Relaxed structures from a DFT study of these cases:
- the reaction Ti(CH3COO)3* + CH3COOH(g) → Ti(CH3COO)4* + H* (on O) at a top Ti atom (originally bonded to 5 O) on bare anatase TiO2(101)
- the reaction Ti(CH3COO)4* + 4 H* (on O) → Ti vacancy holding 4 H + Ti(CH3COO)4(g) at a top Ti atom (originally bonded to 5 O) on bare anatase TiO2(101)
- the reaction Ti* + 4 CH3COOH(g) → Ti vacancy holding 4 H + Ti(CH3COO)4(g) at a top Ti atom (originally bonded to 5 O) on bare anatase TiO2(101)
- the etch reaction TiO2(s) + 4 CH3COOH(g) → Ti(CH3COO)4(g) + 2 H2O(g) of bulk TiO2 (I41/amd)
- a top Ti atom (originally bonded to 5 O) carrying 3 CH3COO (the surface has 3 H on its O atoms) on bare anatase TiO2(101)
- a top Ti atom (originally bonded to 5 O) carrying 4 CH3COO (the surface has 4 H on its O atoms) on bare anatase TiO2(101)

They can include metastable forms and reference structures, such as a clean host or a free molecule. Learned potentials proposed many of the starting structures, and made any amorphous part.

A slab (C8H16O136Ti64), relaxed in r2SCAN+rVV10 with the first 48 atoms held:
224
Lattice="12.7285 0 0 -3.7716 12.1569 0 0 0 32.5" pbc="T T F"
O 11.499 0.903 6
O 6.255 2.423 6
O 1.01 3.942 6
O 8.494 5.462 6
O 3.249 6.982 6
O -1.995 8.501 6
O 5.488 10.021 6
O 0.244 11.54 6
O 8.688 0.63 6.66
O 3.443 2.15 6.66
O 10.927 3.67 6.66
O 5.682 5.189 6.66
O 0.438 6.709 6.66
O 7.922 8.229 6.66
O 2.677 9.748 6.66
O -2.568 11.268 6.66
Ti 2.732 0.33 6.878
Ti 10.216 1.849 6.878
Ti 4.971 3.369 6.878
Ti -0.273 4.889 6.878
Ti 7.211 6.408 6.878
Ti 1.966 7.928 6.878
Ti 9.45 9.448 6.878
Ti 4.205 10.967 6.878
Ti 12.449 0.203 7.408
O 1.151 1.494 7.402
Ti 7.205 1.722 7.408
O 8.635 3.014 7.402
Ti 1.96 3.242 7.408
O 3.39 4.533 7.402
Ti 9.444 4.762 7.408
O -1.854 6.053 7.402
Ti 4.199 6.281 7.408
O 5.63 7.573 7.402
Ti -1.045 7.801 7.408
O 0.385 9.092 7.402
Ti 6.439 9.32 7.408
O 7.869 10.612 7.402
Ti 1.194 10.84 7.408
O 2.624 12.132 7.402
O 10.98 1.286 8.378
O 5.735 2.806 8.378
O 0.491 4.326 8.378
O 7.974 5.845 8.378
O 2.73 7.365 8.378
O -2.515 8.884 8.378
O 4.969 10.404 8.378
O -0.276 11.924 8.378
O 9.785 4.509 9.446
O 4.535 6.026 9.448
O 6.781 9.076 9.448
O 7.55 1.469 9.457
O 2.305 2.985 9.465
O -0.699 7.551 9.45
O 1.538 10.59 9.463
O -3.702 12.108 9.466
Ti 11.405 0.981 10.323
Ti 6.132 2.498 10.307
Ti 0.909 4.014 10.321
Ti 8.374 5.546 10.317
Ti 3.126 7.067 10.316
Ti -2.099 8.594 10.311
Ti 5.363 10.117 10.306
Ti 0.138 11.618 10.295
O 4.695 1.224 10.385
O -0.546 2.744 10.381
O 6.931 4.261 10.377
O 1.694 5.781 10.382
O 9.175 7.31 10.373
O 3.931 8.826 10.386
O -1.312 10.347 10.385
O 6.173 11.865 10.382
O 2.372 0.594 10.946
O 9.858 2.114 10.938
O 4.611 3.627 10.943
O -0.633 5.153 10.928
O 6.848 6.674 10.913
O 1.609 8.191 10.933
O 9.096 9.715 10.942
O 3.85 11.232 10.936
Ti 8.449 0.823 11.009
Ti 3.182 2.331 11.037
Ti 10.671 3.862 10.986
Ti 5.425 5.373 10.983
Ti 0.182 6.887 11.004
Ti 7.677 8.416 10.975
Ti 2.437 9.925 11.048
Ti -2.817 11.461 11.037
O 6.984 1.868 11.844
O 9.225 4.921 11.836
O 3.982 6.446 11.844
O -1.255 7.962 11.837
O 6.215 9.487 11.842
O 0.964 11.008 11.846
O 12.235 0.36 11.859
O 1.744 3.398 11.857
O 10.999 3.625 12.949
O 5.756 5.15 12.936
O 7.978 8.175 12.933
O 8.758 0.567 12.986
O 3.505 2.085 13.006
O 0.521 6.662 12.963
O 2.736 9.712 12.985
O -2.488 11.226 13.009
Ti 6.511 9.268 13.748
Ti 1.288 10.766 13.741
Ti 12.595 0.111 13.827
Ti 7.289 1.632 13.759
Ti 2.092 3.141 13.826
O 8.118 3.38 13.838
Ti 9.547 4.67 13.801
Ti 4.285 6.2 13.786
O 10.364 6.431 13.841
Ti -0.915 7.733 13.779
O 5.869 0.353 13.887
O 0.648 1.865 13.888
O 2.875 4.908 13.872
O 5.111 7.957 13.899
O -0.136 9.481 13.882
O 7.352 10.997 13.886
O 11.05 1.244 14.422
O 5.798 2.75 14.414
O 0.554 4.273 14.426
O 8.05 5.789 14.431
Ti 8.874 7.545 14.426
O -2.445 8.84 14.402
Ti -0.882 2.997 14.476
Ti 6.602 4.499 14.45
Ti 1.352 6.01 14.537
O 2.802 7.302 14.467
O 5.053 10.356 14.491
O -0.215 11.873 14.506
Ti 5.876 12.12 14.547
Ti 4.363 1.459 14.602
Ti 3.626 9.043 14.631
Ti -1.638 10.584 14.608
O 8.166 1.018 15.349
O 10.407 4.02 15.333
O 5.171 5.514 15.309
O -0.084 7.075 15.325
O 7.437 8.617 15.295
O 2.105 10.149 15.333
O 2.933 2.536 15.392
O -3.089 11.637 15.395
O -0.513 2.717 16.427
O 6.962 4.2 16.402
O 9.243 7.346 16.399
O 4.752 1.255 16.526
O 1.673 5.733 16.482
O 3.846 8.871 16.499
O -1.344 10.263 16.544
O 6.237 11.961 16.531
Ti 8.391 0.785 17.242
Ti 7.561 8.319 17.169
Ti 2.413 9.902 17.175
Ti 5.488 5.342 17.289
O -1.237 5.568 17.295
Ti 0.253 6.863 17.322
O 6.488 6.932 17.25
H 3.887 7.368 17.334
O 0.992 8.603 17.317
O 3.283 11.632 17.324
O 1.817 1 17.436
Ti 3.29 2.304 17.424
O 9.303 2.519 17.39
Ti 10.712 3.765 17.383
H 5.246 9.325 17.354
Ti -2.722 11.385 17.431
O 4.058 4.038 17.478
O 8.507 10.133 17.497
O 6.14 9.505 17.742
O 3.956 6.479 17.76
Ti 10.041 6.689 17.827
Ti 0.264 2.181 17.927
Ti 7.716 3.696 17.921
O 0.931 11.024 18.02
Ti 7.077 11.281 18.047
Ti 5.482 0.626 18.134
O 7.023 1.883 18.116
Ti 2.451 5.205 18.096
O 12.245 0.382 18.198
O 1.75 3.395 18.173
O 9.259 4.902 18.165
O -1.3 7.904 18.172
Ti -0.504 9.754 18.167
O 11.683 3.135 18.8
O 6.46 4.69 18.783
O 1.09 6.208 18.809
O 9.28 0.072 18.876
O 4.157 1.601 18.894
O 8.548 7.529 18.864
O -1.829 10.763 18.905
O 3.079 9.29 18.964
H 7.945 6.848 19.198
H 4.959 11.815 19.556
O 3.316 5.24 20.012
O 0.3 9.227 20.014
O 7.243 10.482 19.983
O 2.545 12.121 19.969
Ti 3.437 8.967 20.556
O 4.217 7.172 20.719
O 5.236 9.809 20.669
C 6.515 9.767 20.703
C 4.066 5.895 20.756
H -0.351 6.402 20.802
C 0.582 8.282 20.786
C 2.108 11.551 20.989
H -1.471 7.764 21.08
H 0.017 11.644 21.072
O 1.774 8.063 21.192
H 5.868 4.962 21.252
C -0.484 7.366 21.3
H 8.224 8.77 21.509
O 2.707 10.535 21.503
H 4.573 0.962 21.603
H 6.686 7.848 21.586
C 4.912 5.156 21.748
C 7.154 8.83 21.682
C 0.859 12.034 21.652
H 4.461 4.198 21.991
H -0.353 7.206 22.37
H 5.091 5.752 22.641
H 6.955 9.186 22.695
H 0.787 11.667 22.672

A slab (C8H16O136Ti64), relaxed in r2SCAN+rVV10 with the first 48 atoms held:
224
Lattice="12.7285 0 0 -3.7716 12.1569 0 0 0 32.5" pbc="T T F"
O 11.499 0.903 6
O 6.255 2.423 6
O 1.01 3.942 6
O 8.494 5.462 6
O 3.249 6.982 6
O -1.995 8.501 6
O 5.488 10.021 6
O 0.244 11.54 6
O 8.688 0.63 6.66
O 3.443 2.15 6.66
O 10.927 3.67 6.66
O 5.682 5.189 6.66
O 0.438 6.709 6.66
O 7.922 8.229 6.66
O 2.677 9.748 6.66
O -2.568 11.268 6.66
Ti 2.732 0.33 6.878
Ti 10.216 1.849 6.878
Ti 4.971 3.369 6.878
Ti -0.273 4.889 6.878
Ti 7.211 6.408 6.878
Ti 1.966 7.928 6.878
Ti 9.45 9.448 6.878
Ti 4.205 10.967 6.878
Ti 12.449 0.203 7.408
O 1.151 1.494 7.402
Ti 7.205 1.722 7.408
O 8.635 3.014 7.402
Ti 1.96 3.242 7.408
O 3.39 4.533 7.402
Ti 9.444 4.762 7.408
O -1.854 6.053 7.402
Ti 4.199 6.281 7.408
O 5.63 7.573 7.402
Ti -1.045 7.801 7.408
O 0.385 9.092 7.402
Ti 6.439 9.32 7.408
O 7.869 10.612 7.402
Ti 1.194 10.84 7.408
O 2.624 12.132 7.402
O 10.98 1.286 8.378
O 5.735 2.806 8.378
O 0.491 4.326 8.378
O 7.974 5.845 8.378
O 2.73 7.365 8.378
O -2.515 8.884 8.378
O 4.969 10.404 8.378
O -0.276 11.924 8.378
O 9.787 4.512 9.445
O 4.535 6.026 9.447
O 7.549 1.469 9.453
O 2.304 2.984 9.465
O -0.701 7.55 9.455
O 6.782 9.074 9.451
O 1.537 10.59 9.457
O -3.702 12.108 9.467
Ti 11.405 0.982 10.32
Ti 6.135 2.494 10.305
Ti 0.906 4.018 10.321
Ti 8.378 5.551 10.316
Ti 3.12 7.073 10.306
Ti -2.101 8.588 10.313
Ti 5.377 10.111 10.314
Ti 0.122 11.627 10.307
O 4.695 1.223 10.387
O -0.546 2.747 10.38
O 6.93 4.262 10.374
O 1.691 5.785 10.382
O 9.174 7.311 10.379
O 3.93 8.826 10.378
O -1.314 10.346 10.387
O 6.175 11.866 10.38
O 2.375 0.591 10.947
O 9.857 2.115 10.932
O 4.609 3.626 10.941
O -0.632 5.154 10.937
O 6.847 6.675 10.917
O 1.609 8.195 10.933
O 9.093 9.715 10.945
O 3.847 11.232 10.929
Ti 8.451 0.816 11.008
Ti 3.183 2.337 11.036
Ti 10.667 3.859 10.988
Ti 5.43 5.369 10.977
Ti 0.18 6.886 11.017
Ti 7.67 8.419 10.995
Ti 2.431 9.934 11.003
Ti -2.824 11.453 11.043
O 6.985 1.866 11.838
O 9.222 4.92 11.833
O 3.975 6.449 11.839
O -1.259 7.965 11.842
O 6.22 9.494 11.846
O 0.972 10.997 11.848
O 12.235 0.364 11.859
O 1.747 3.402 11.855
O 10.991 3.62 12.95
O 5.748 5.149 12.93
O 7.976 8.177 12.947
O 8.76 0.563 12.976
O 3.497 2.08 13.007
O 0.521 6.676 12.974
O 2.758 9.708 12.973
O -2.49 11.226 13.007
Ti 4.261 6.215 13.75
Ti 12.602 0.12 13.823
Ti 7.293 1.617 13.752
Ti 2.089 3.149 13.824
O 8.117 3.38 13.839
Ti 9.558 4.683 13.799
O 10.354 6.436 13.835
Ti -0.931 7.726 13.785
Ti 6.55 9.259 13.791
Ti 1.265 10.773 13.759
O 5.874 0.342 13.895
O 0.65 1.873 13.889
O 2.864 4.923 13.862
O 5.104 7.963 13.868
O -0.141 9.479 13.883
O 7.361 10.999 13.896
O 11.051 1.248 14.423
O 5.793 2.745 14.386
O 0.549 4.279 14.414
Ti 6.617 4.482 14.425
O 8.039 5.784 14.425
O -2.455 8.84 14.418
Ti -0.883 3.007 14.486
O 2.809 7.31 14.501
Ti 8.851 7.546 14.476
Ti 3.628 9.076 14.512
O 5.055 10.357 14.492
O -0.202 11.867 14.508
Ti 4.363 1.471 14.603
Ti 1.346 6.019 14.563
Ti -1.648 10.571 14.621
Ti 5.885 12.126 14.553
O 8.166 1.023 15.333
O 10.423 4.054 15.33
O 5.156 5.519 15.288
O -0.101 7.072 15.338
O 7.423 8.607 15.318
O 2.127 10.1 15.324
O 2.947 2.563 15.39
O -3.07 11.661 15.389
O -0.525 2.723 16.431
O 6.916 4.175 16.398
O 9.226 7.292 16.393
O 4.763 1.279 16.524
O 1.634 5.695 16.484
O 3.929 8.889 16.52
O -1.332 10.265 16.532
O 6.204 11.949 16.524
H 4.787 9.154 16.947
Ti 8.4 0.751 17.233
Ti 5.436 5.449 17.17
Ti 2.307 9.927 17.21
O 9.268 2.556 17.316
Ti 0.197 6.83 17.339
O 6.459 6.905 17.258
H 3.82 7.405 17.317
Ti 7.6 8.358 17.307
O 1.014 8.591 17.315
O 3.272 11.662 17.302
O 1.832 1.024 17.409
Ti 3.293 2.336 17.432
Ti 10.749 3.82 17.392
O -1.233 5.558 17.372
O 8.55 10.151 17.416
Ti -2.734 11.432 17.423
O 4.072 4.048 17.528
O 3.895 6.492 17.695
Ti 7.776 3.628 17.835
O 6.208 9.507 17.807
Ti 0.237 2.139 17.931
Ti 9.9 6.747 17.923
O 0.935 11.026 17.989
Ti 7.023 11.149 18.041
Ti 5.485 0.651 18.129
O 7.018 1.909 18.146
Ti 2.422 5.187 18.103
O 12.275 0.368 18.18
O 1.741 3.39 18.188
O 9.226 4.893 18.174
O -1.293 7.916 18.162
Ti -0.565 9.725 18.163
O 11.663 3.12 18.802
O 1.086 6.215 18.818
O 8.578 7.639 18.787
O 9.294 0.114 18.864
O 4.155 1.598 18.898
O 6.511 4.778 18.873
O 3.096 9.341 18.934
O -1.832 10.772 18.899
H 6.979 5.569 19.183
H 4.98 11.9 19.573
O 3.324 5.264 20.002
O 0.319 9.252 20.001
O 7.247 10.549 20.025
O 2.54 12.124 19.955
Ti 3.462 8.995 20.525
C 4.075 5.929 20.733
O 4.244 7.203 20.662
O 5.252 9.832 20.693
C 6.53 9.805 20.732
H -0.329 6.421 20.763
C 0.608 8.3 20.761
H 7.582 8.024 21.013
C 2.108 11.557 20.979
H -1.443 7.782 21.078
H 0.018 11.686 21.051
O 1.805 8.077 21.154
C -0.453 7.378 21.277
O 2.712 10.543 21.492
H 4.597 0.974 21.623
H 4.903 4.157 21.591
C 7.209 8.835 21.646
C 0.864 12.044 21.647
C 4.856 5.221 21.801
H 5.856 5.645 21.875
H 8.08 9.306 22.099
H -0.307 7.205 22.343
H 6.53 8.443 22.398
H 0.78 11.656 22.658
H 4.356 5.383 22.759

A slab (C8H16O136Ti64), relaxed in r2SCAN+rVV10 with the first 48 atoms held:
224
Lattice="12.7285 0 0 -3.7716 12.1569 0 0 0 32.5" pbc="T T F"
O 11.499 0.903 6
O 6.255 2.423 6
O 1.01 3.942 6
O 8.494 5.462 6
O 3.249 6.982 6
O -1.995 8.501 6
O 5.488 10.021 6
O 0.244 11.54 6
O 8.688 0.63 6.66
O 3.443 2.15 6.66
O 10.927 3.67 6.66
O 5.682 5.189 6.66
O 0.438 6.709 6.66
O 7.922 8.229 6.66
O 2.677 9.748 6.66
O -2.568 11.268 6.66
Ti 2.732 0.33 6.878
Ti 10.216 1.849 6.878
Ti 4.971 3.369 6.878
Ti -0.273 4.889 6.878
Ti 7.211 6.408 6.878
Ti 1.966 7.928 6.878
Ti 9.45 9.448 6.878
Ti 4.205 10.967 6.878
Ti 12.449 0.203 7.408
O 1.151 1.494 7.402
Ti 7.205 1.722 7.408
O 8.635 3.014 7.402
Ti 1.96 3.242 7.408
O 3.39 4.533 7.402
Ti 9.444 4.762 7.408
O -1.854 6.053 7.402
Ti 4.199 6.281 7.408
O 5.63 7.573 7.402
Ti -1.045 7.801 7.408
O 0.385 9.092 7.402
Ti 6.439 9.32 7.408
O 7.869 10.612 7.402
Ti 1.194 10.84 7.408
O 2.624 12.132 7.402
O 10.98 1.286 8.378
O 5.735 2.806 8.378
O 0.491 4.326 8.378
O 7.974 5.845 8.378
O 2.73 7.365 8.378
O -2.515 8.884 8.378
O 4.969 10.404 8.378
O -0.276 11.924 8.378
O 9.788 4.51 9.448
O 4.535 6.028 9.448
O 6.782 9.075 9.449
O 7.551 1.47 9.456
O 2.303 2.985 9.462
O -0.699 7.547 9.457
O 1.538 10.587 9.458
O -3.703 12.109 9.462
Ti 11.4 0.984 10.318
Ti 6.139 2.499 10.306
Ti 0.903 4.016 10.32
Ti 8.378 5.548 10.317
Ti 3.128 7.067 10.316
Ti -2.107 8.591 10.308
Ti 5.374 10.112 10.314
Ti 0.126 11.627 10.307
O 4.696 1.223 10.385
O -0.548 2.747 10.38
O 6.932 4.262 10.379
O 1.688 5.785 10.379
O 9.176 7.31 10.378
O 3.928 8.827 10.378
O -1.311 10.344 10.387
O 6.172 11.867 10.38
O 2.375 0.592 10.941
O 9.857 2.115 10.94
O 4.609 3.628 10.935
O -0.632 5.153 10.943
O 6.847 6.675 10.915
O 1.608 8.192 10.942
O 9.095 9.715 10.936
O 3.847 11.232 10.934
Ti 8.448 0.817 11.014
Ti 3.187 2.338 11.028
Ti 10.667 3.861 10.996
Ti 5.426 5.374 10.987
Ti 0.186 6.886 11.009
Ti 7.667 8.417 10.992
Ti 2.432 9.931 11.006
Ti -2.823 11.456 11.033
O 6.982 1.867 11.842
O 9.226 4.924 11.835
O 3.971 6.443 11.843
O -1.255 7.963 11.842
O 6.217 9.492 11.842
O 0.976 11 11.848
O 12.234 0.363 11.852
O 1.747 3.403 11.852
O 5.746 5.148 12.931
O 7.978 8.182 12.939
O 8.755 0.563 12.984
O 3.503 2.085 12.994
O 10.991 3.623 12.959
O 0.52 6.667 12.991
O 2.759 9.703 12.977
O -2.491 11.228 12.995
Ti 12.587 0.124 13.814
Ti 7.302 1.632 13.758
Ti 2.077 3.139 13.817
O 8.122 3.381 13.84
Ti 9.553 4.682 13.804
Ti 4.288 6.198 13.79
O 10.366 6.436 13.843
Ti -0.945 7.74 13.761
Ti 6.551 9.26 13.787
Ti 1.272 10.776 13.756
O 5.879 0.342 13.899
O 0.637 1.877 13.876
O 2.854 4.921 13.873
O 5.103 7.959 13.87
O -0.14 9.48 13.874
O 7.352 11.004 13.884
O 11.046 1.247 14.425
O 5.795 2.75 14.396
O 0.549 4.275 14.436
Ti 6.607 4.496 14.45
O 8.037 5.795 14.399
O -2.453 8.844 14.403
Ti -0.894 3.003 14.502
O 2.81 7.301 14.523
Ti 8.849 7.547 14.472
Ti 3.628 9.06 14.518
O 5.053 10.353 14.497
O -0.202 11.869 14.494
Ti 4.368 1.474 14.585
Ti 1.359 6.004 14.55
Ti -1.65 10.584 14.596
Ti 5.875 12.117 14.563
O 8.167 1.031 15.344
O 10.413 4.055 15.343
O 5.159 5.506 15.293
O 7.438 8.622 15.305
O 2.118 10.087 15.328
O 2.931 2.533 15.371
O -0.098 7.099 15.355
O -3.075 11.662 15.371
O -0.538 2.716 16.44
O 6.973 4.22 16.386
O 9.233 7.288 16.385
O 4.755 1.273 16.515
O 1.603 5.701 16.528
O 3.932 8.888 16.52
O -1.336 10.27 16.514
O 6.213 11.957 16.524
H 4.797 9.139 16.943
Ti 8.44 0.843 17.242
O 6.486 6.925 17.216
Ti 2.358 9.995 17.203
Ti 5.533 5.425 17.274
Ti 0.159 6.919 17.252
H 3.846 7.362 17.325
Ti 7.612 8.362 17.302
O 3.271 11.659 17.306
O 1.814 1.019 17.383
Ti 3.262 2.269 17.412
O 9.293 2.542 17.376
Ti 10.733 3.833 17.406
O 3.996 4.044 17.433
O -1.215 5.575 17.385
O 1.013 8.6 17.352
O 8.532 10.167 17.39
Ti -2.769 11.425 17.412
O 3.935 6.476 17.748
O 6.201 9.507 17.806
Ti 0.211 2.138 17.947
Ti 7.699 3.724 17.925
Ti 9.897 6.752 17.927
Ti 2.517 5.092 18.019
O 0.932 11.043 17.974
Ti 6.993 11.147 18.042
Ti 5.508 0.671 18.118
O 7.022 1.898 18.132
Ti -0.559 9.769 18.127
O 12.266 0.365 18.2
O 1.73 3.368 18.204
O 9.238 4.914 18.178
O -1.272 7.93 18.163
O 11.665 3.136 18.817
O 6.402 4.659 18.766
O 8.619 7.706 18.772
O 9.276 0.103 18.868
O 4.151 1.603 18.883
O 1.103 6.224 18.881
O 3.086 9.33 18.938
O -1.854 10.785 18.876
H 1.417 6.72 19.648
H 4.945 11.88 19.558
O 3.299 5.21 19.98
O 0.263 9.386 20.044
O 7.208 10.514 20.036
O 2.527 12.105 19.963
Ti 3.429 8.986 20.529
C 4.069 5.886 20.69
O 4.133 7.169 20.684
C 6.493 9.746 20.713
O 5.21 9.804 20.703
C 0.497 8.433 20.808
H 7.338 7.849 20.89
H -0.606 6.638 20.995
C 2.077 11.549 20.984
H -0.002 11.816 21.038
O 1.694 8.051 21.088
H 6.023 5.358 21.25
H -1.576 8.117 21.216
C -0.619 7.644 21.423
O 2.645 10.508 21.493
H 4.814 4.118 21.626
C 5.011 5.186 21.62
C 7.151 8.701 21.553
H 4.666 1.01 21.699
C 0.857 12.08 21.662
H 8.119 9.056 21.9
H 6.516 8.386 22.378
H -0.454 7.54 22.495
H 4.935 5.609 22.622
H 0.732 11.648 22.652

A slab (C8H16O136Ti64), relaxed in r2SCAN+rVV10 with the first 48 atoms held:
224
Lattice="12.7285 0 0 -3.7716 12.1569 0 0 0 32.5" pbc="T T F"
O 11.499 0.903 6
O 6.255 2.423 6
O 1.01 3.942 6
O 8.494 5.462 6
O 3.249 6.982 6
O -1.995 8.501 6
O 5.488 10.021 6
O 0.244 11.54 6
O 8.688 0.63 6.66
O 3.443 2.15 6.66
O 10.927 3.67 6.66
O 5.682 5.189 6.66
O 0.438 6.709 6.66
O 7.922 8.229 6.66
O 2.677 9.748 6.66
O -2.568 11.268 6.66
Ti 2.732 0.33 6.878
Ti 10.216 1.849 6.878
Ti 4.971 3.369 6.878
Ti -0.273 4.889 6.878
Ti 7.211 6.408 6.878
Ti 1.966 7.928 6.878
Ti 9.45 9.448 6.878
Ti 4.205 10.967 6.878
Ti 12.449 0.203 7.408
O 1.151 1.494 7.402
Ti 7.205 1.722 7.408
O 8.635 3.014 7.402
Ti 1.96 3.242 7.408
O 3.39 4.533 7.402
Ti 9.444 4.762 7.408
O -1.854 6.053 7.402
Ti 4.199 6.281 7.408
O 5.63 7.573 7.402
Ti -1.045 7.801 7.408
O 0.385 9.092 7.402
Ti 6.439 9.32 7.408
O 7.869 10.612 7.402
Ti 1.194 10.84 7.408
O 2.624 12.132 7.402
O 10.98 1.286 8.378
O 5.735 2.806 8.378
O 0.491 4.326 8.378
O 7.974 5.845 8.378
O 2.73 7.365 8.378
O -2.515 8.884 8.378
O 4.969 10.404 8.378
O -0.276 11.924 8.378
O 9.786 4.509 9.443
O 4.536 6.026 9.449
O 6.78 9.074 9.447
O 7.551 1.469 9.457
O 2.305 2.984 9.465
O -0.7 7.551 9.451
O 1.538 10.59 9.461
O -3.702 12.108 9.464
Ti 11.404 0.981 10.322
Ti 6.131 2.499 10.308
Ti 0.91 4.015 10.321
Ti 8.372 5.545 10.317
Ti 3.127 7.068 10.317
Ti -2.098 8.591 10.312
Ti 5.364 10.117 10.307
Ti 0.137 11.618 10.296
O 4.694 1.225 10.384
O -0.545 2.744 10.38
O 6.93 4.261 10.376
O 1.694 5.782 10.382
O 9.174 7.309 10.374
O 3.931 8.827 10.385
O -1.312 10.346 10.384
O 6.173 11.866 10.381
O 2.372 0.593 10.949
O 9.859 2.114 10.938
O 4.61 3.627 10.94
O -0.633 5.153 10.928
O 6.848 6.672 10.919
O 1.608 8.192 10.933
O 9.095 9.715 10.937
O 3.85 11.233 10.935
Ti 8.447 0.824 11.008
Ti 3.182 2.33 11.038
Ti 10.672 3.862 10.982
Ti 5.422 5.373 10.986
Ti 0.183 6.887 11.007
Ti 7.677 8.416 10.975
Ti 2.436 9.925 11.044
Ti -2.818 11.458 11.034
O 6.983 1.869 11.844
O 9.225 4.915 11.832
O 3.982 6.449 11.845
O -1.256 7.962 11.839
O 6.217 9.49 11.842
O 0.965 11.008 11.843
O 12.236 0.359 11.857
O 1.746 3.401 11.858
O 11.001 3.625 12.948
O 5.745 5.14 12.939
O 7.982 8.182 12.932
O 8.757 0.568 12.987
O 3.509 2.089 13.006
O 0.522 6.662 12.964
O 2.737 9.714 12.983
O -2.493 11.217 13.005
Ti 1.288 10.767 13.74
Ti 12.597 0.115 13.824
Ti 7.289 1.632 13.762
Ti 2.094 3.143 13.827
O 8.119 3.376 13.84
Ti 9.546 4.663 13.797
Ti 4.291 6.203 13.79
O 10.365 6.427 13.834
Ti -0.915 7.727 13.782
Ti 6.517 9.269 13.751
O 5.868 0.354 13.885
O 0.648 1.867 13.885
O 2.882 4.907 13.881
O 5.112 7.962 13.892
O -0.139 9.479 13.877
O 7.356 10.998 13.891
O 11.052 1.247 14.418
O 5.798 2.75 14.423
O 0.557 4.273 14.427
O 8.043 5.785 14.397
Ti 8.874 7.535 14.423
O -2.443 8.83 14.429
Ti -0.881 3 14.476
Ti 6.601 4.5 14.456
Ti 1.359 6.011 14.54
O 2.804 7.305 14.463
O 5.056 10.359 14.492
O -0.216 11.873 14.495
Ti 5.877 12.123 14.544
Ti 4.363 1.458 14.602
Ti 3.627 9.047 14.624
Ti -1.635 10.58 14.601
O 10.406 4.018 15.333
O 5.192 5.539 15.316
O -0.083 7.071 15.325
O 7.437 8.605 15.297
O 2.106 10.152 15.329
O 8.167 1.019 15.353
O 2.928 2.528 15.392
O -3.079 11.648 15.39
O -0.515 2.719 16.434
O 6.979 4.215 16.406
O 9.207 7.252 16.384
O 4.749 1.25 16.525
O 1.683 5.736 16.477
O 3.847 8.872 16.493
O -1.329 10.283 16.535
O 6.244 11.976 16.526
Ti 8.388 0.785 17.246
Ti 7.571 8.326 17.174
Ti 2.415 9.901 17.173
Ti 5.503 5.344 17.304
O -1.234 5.563 17.3
Ti 0.248 6.868 17.324
O 6.554 6.908 17.332
H 3.897 7.372 17.322
O 1 8.604 17.309
H 5.247 9.329 17.333
O 3.288 11.627 17.326
Ti 3.298 2.315 17.422
O 9.307 2.524 17.409
Ti 10.72 3.761 17.386
Ti -2.716 11.396 17.416
O 1.824 1 17.452
O 4.056 4.042 17.456
O 8.503 10.164 17.453
O 6.143 9.51 17.716
O 3.971 6.487 17.755
Ti 10.019 6.656 17.824
Ti 0.271 2.186 17.934
Ti 7.709 3.693 17.933
O 0.927 11.023 18.016
Ti 7.081 11.295 18.033
Ti 5.477 0.619 18.135
O 7.023 1.875 18.11
Ti 2.458 5.215 18.089
O -1.283 7.897 18.144
O 12.249 0.39 18.207
O 1.755 3.401 18.172
O 9.248 4.92 18.186
Ti -0.505 9.74 18.154
O 11.69 3.14 18.806
O 6.413 4.621 18.786
O 1.096 6.212 18.806
O 8.73 7.817 18.842
O 9.286 0.06 18.878
O 4.168 1.613 18.894
O -1.876 10.697 18.896
O 3.074 9.285 18.961
H 9.119 8.644 19.165
H 4.976 11.772 19.548
O 3.34 5.253 19.997
O 0.293 9.225 20.013
O 7.273 10.427 19.96
O 2.536 12.11 19.969
Ti 3.438 8.965 20.552
O 5.237 9.838 20.633
C 4.11 5.901 20.727
O 4.226 7.183 20.724
C 6.508 9.723 20.661
C 0.583 8.278 20.781
H -0.283 6.363 20.875
H -1.464 7.696 21.011
H 7.22 7.777 20.954
C 2.13 11.558 21.01
O 1.774 8.068 21.191
H 4.358 0.85 21.312
C -0.474 7.351 21.297
H 6.026 5.443 21.497
O 2.728 10.535 21.512
H 4.869 4.094 21.576
C 7.114 8.685 21.554
H 0.139 11.322 21.648
C 4.989 5.167 21.693
C 0.93 12.069 21.741
H 8.108 8.994 21.872
H -0.392 7.271 22.381
H 6.473 8.469 22.406
H 4.746 5.474 22.712
H 4.934 0.018 22.801
